First-principles data

formula, symmetry, case, theory, remark, result
titanium trialuminide, I4/mmm, "ruthenium at the aluminum position, Al site, Wyckoff position 4d, Al3Ti-type (D0_22)", PBEsol, not checked against measurements, "relative formation energy of Ru (most stable site = 0) under extreme Al-rich conditions, at which a native defect forms at no energy cost 2.39 eV; relative formation energy of Ru (most stable site = 0) under extreme Ti-rich conditions, at which a native defect forms at no energy cost 0.00 eV; relative formation energy of Ru (most stable site = 0) at chemical potentials midway between the two limits 1.15 eV"
CuAl, C2/m, "Ru on Al's site, the 2d Al site, cell with β = 125°", PBEsol, not checked against measurements, "relative formation energy of Ru (most stable site = 0) under extreme Cu-rich conditions, at which a native defect forms at no energy cost 1.25 eV; relative formation energy of Ru (most stable site = 0) under extreme Al-rich conditions, at which a native defect forms at no energy cost 2.18 eV; relative formation energy of Ru (most stable site = 0) at chemical potentials midway between the two limits 1.71 eV"
zirconium trialuminide, I4/mmm, "ruthenium at the aluminum position, Al sublattice 4d, Strukturbericht D0_23", RPBE, not checked against measurements, "relative formation energy of Ru (most stable site = 0) under extreme Al-rich conditions, at which a native defect forms at no energy cost 1.46 eV; relative formation energy of Ru (most stable site = 0) under extreme Zr-rich conditions, at which a native defect forms at no energy cost 0.04 eV; relative formation energy of Ru (most stable site = 0) at chemical potentials midway between the two limits 0.04 eV"
nickel monosilicide, Pnma, ruthenium at the nickel position, PBEsol, not checked against measurements, "relative formation energy of Ru (most stable site = 0) under extreme Ni-rich conditions, at which a native defect forms at no energy cost 0.00 eV; relative formation energy of Ru (most stable site = 0) under extreme Si-rich conditions, at which a native defect forms at no energy cost 0.00 eV; relative formation energy of Ru (most stable site = 0) at chemical potentials midway between the two limits 0.00 eV"